Computed values

Cu5Mg2O7 (Imm2)
functional: PET-OMat-S (machine-learned potential)
remark: doubtful: it relaxed to a cell whose proportions differ from the given one's by over 8%
wavenumber of the lowest-lying optical phonon at the Brillouin zone centre (negative if imaginary): 24.12 1/cm

C2La3Si2 (I4/mmm)
functional: SevenNet-l3i5 (machine-learned potential)
wavenumber of the lowest-lying optical phonon at the Brillouin zone centre (negative if imaginary): 56.39 1/cm

BaO6SrZr2 (R3m)
functional: rigid-ion Morse (force field)
remark: doubtful
wavenumber of the lowest-lying optical phonon at the Brillouin zone centre (negative if imaginary): -68.02 1/cm

C2CrN3Ti4 (I4mm)
functional: MACE-MPA-0 (machine-learned potential)
remark: not the ground state
wavenumber of the lowest-lying optical phonon at the Brillouin zone centre (negative if imaginary): 135.7 1/cm

As3Be4Cs (P4/mmm)
functional: MACE-MPA-0 (machine-learned potential)
wavenumber of the lowest-lying optical phonon at the Brillouin zone centre (negative if imaginary): 45.62 1/cm

C4H12F4O2Se2Sn2 (P-1), under 1.5 GPa pressure
functional: rVV10
wavenumber of the lowest-lying optical phonon at the Brillouin zone centre (negative if imaginary): 59.71 1/cm

C5Cl2BrI2N (P21/c)
functional: LDA
wavenumber of the lowest-lying optical phonon at the Brillouin zone centre (negative if imaginary): 15.76 1/cm

HgInPTe (R3m)
functional: PET-OMat-S (machine-learned potential)
wavenumber of the lowest-lying optical phonon at the Brillouin zone centre (negative if imaginary): 30.89 1/cm

Ba2BiCu2OP (Cm)
functional: SevenNet-0 (machine-learned potential)
wavenumber of the lowest-lying optical phonon at the Brillouin zone centre (negative if imaginary): 45.45 1/cm

Sr2TeCl2 (R-3m)
functional: vdW-DF-cx
wavenumber of the lowest-lying optical phonon at the Brillouin zone centre (negative if imaginary): 72.68 1/cm

Sr2NCl (R-3m), on the lattice of Ca2NCl
functional: GGA-PBEsol
wavenumber of the lowest-lying optical phonon at the Brillouin zone centre (negative if imaginary): 143.7 1/cm

Ba2CaMnO6 (Fm-3m)
functional: CHGNet 0.3.0 (machine-learned potential)
wavenumber of the lowest-lying optical phonon at the Brillouin zone centre (negative if imaginary): 77.91 1/cm

AuCaFeSi2 (I-4m2)
functional: PET-OMat-S (machine-learned potential)
remark: not the ground state
wavenumber of the lowest-lying optical phonon at the Brillouin zone centre (negative if imaginary): 118.9 1/cm

Re4TaW2 (I4mm)
functional: PET-MAD-S 1.6 (machine-learned potential)
wavenumber of the lowest-lying optical phonon at the Brillouin zone centre (negative if imaginary): 66.83 1/cm

P2Se5 (C2/m)
functional: rev-vdW-DF2
wavenumber of the lowest-lying optical phonon at the Brillouin zone centre (negative if imaginary): 47.31 1/cm

Mg2N4SiSn (I-4), uniaxially strained by -1% along [001]
functional: GGA-PBEsol
wavenumber of the lowest-lying optical phonon at the Brillouin zone centre (negative if imaginary): 226.5 1/cm
mean clamped-ion dielectric constant: 5.217
zero-frequency electronic refractive index (directional average): 2.284
optical anisotropy Δn (ne − no): 0.093